With DFT (r2SCAN), we obtain for Pt7Cu3Al2 in C2/m a volume per atom of 14.2 A^3/atom.
With HSE06+D3, we obtain for TlGa2(OH)6F3 in P-3c1 a computed minimum direct energy gap of 4.32 eV, a computed band gap including spin-orbit coupling of 4.31 eV, a mass density of 4.95 g/cm3 and an energy relative to the most stable decomposition products of 45 meV/atom.
With DFT (r2SCAN), we obtain for Pd3Cu3Zn2Al4 in #164 a formation energy per atom of -0.50 eV/atom.
With DFT (r2SCAN), we obtain for IrTaO4 in #113 a net spin moment of 0.00 Bohr magnetons per atom.
With DFT (r2SCAN), we obtain for spinel Lu2CdS4 a donor level depth EC − ED (hydrogenic model) of 24.9 meV, an orbit radius of a donor electron in the hydrogenic model of 22.4 Å and a static permittivity εs in the screened Coulomb potential of a point charge of 12.8.
With DFT (r2SCAN), we obtain for Ba3SiO4 in #140 a volume per atom of 19.0 A^3/atom.
Calculations on Ti3Al2Si4 in Amm2 with DFT (r2SCAN) yield a mass density of 3.89 g/cm3, an energy relative to the most stable decomposition products of 21 meV/atom, a cohesive energy per atom of 4.97 eV/atom and a Fermi-level density of states of 0.39 per eV per atom.
Calculations on the (0 1 0) surface of Lu7HfW11SbO48 in #1 with DFT (r2SCAN) yield an E_surf of 0.45 J/m2.
Calculations on the (1 1 2) surface of LaScGe in #62 with DFT (r2SCAN) yield a work function Φ of 3.18 eV.
With vdW-DF-cx, we obtain for guanajuatite (bismuth(III) selenide) a formation energy per atom of -0.37 eV/atom. In the lab, Bi2Se3 (tetradymite type, R-3m) shows a formation enthalpy of -140 kJ/mol (273 K).
With DFT (r2SCAN), we obtain for InTi4N5 in #166 a mass density of 6.18 g/cm3, an energy relative to the most stable decomposition products of 153 meV/atom, a cohesive energy per atom of 5.95 eV/atom and a Fermi-level density of states of 0.36 per eV per atom.
Calculations on Zr3Sn2C2 in P-3m1 with DFT (r2SCAN) yield a net spin moment of 0.00 Bohr magnetons per atom.
With HSE06+D3, we obtain for Ba2AsF in P21/c a net spin moment of 0.00 Bohr magnetons per atom.
Calculations on Zr3MoSi4O16 in #25 with DFT (r2SCAN) yield a mass density of 4.71 g/cm3, an energy relative to the most stable decomposition products of 78 meV/atom and a cohesive energy per atom of 6.75 eV/atom.
With DFT (r2SCAN), we obtain for FePd2 in P-3m1 a G-modulus of 62 GPa and an E of 167 GPa.
Calculations on Ca3Be2As2S2 in #166 with r2SCAN+rVV10 yield a formation energy per atom of -1.52 eV/atom.